DFT results

Crystal; Symmetry; Case; Functional; Electron work function [eV]
MgPt2Si; P63/mmc; (11-21) surface; r²SCAN; 4.48
BeScTa2N4; P2/m; (001) facet; r²SCAN; 4.17
CoNi3Si4; P21/m; (001) surface, no spin; r²SCAN; 4.59
NbFe2; Fd-3m; (331) facet; r²SCAN; 3.94